First-principles data

Calculations on Si: silicon with 2 B added and 3 Si removed, in charge state −2, structure 5d238f with r2SCAN meta-GGA yield an E − E_initial of -0.25 eV.

Calculations on Al2O3: α-Al2O3 with 1 Al, 1 F and 2 N added, and 3 O removed, in charge state +2, structure 2ded0c with PBEsol yield an E − E_initial of -0.11 eV.

Calculations on HfO2: polar orthorhombic HfO2 with 2 H added, in charge state +2, structure 47927f with PBEsol yield an E − E_initial of -0.69 eV.

With r2SCAN meta-GGA, we obtain for SiC: 4H-SiC with 1 Al and 3 C added, and 3 Si removed, structure b7be10 an E − E_initial of -1.78 eV.

Calculations on SiO2: α-quartz with 1 O and 3 H added, and 1 Si removed, structure 9367d2 with r2SCAN meta-GGA yield an E − E_initial of -11.82 eV.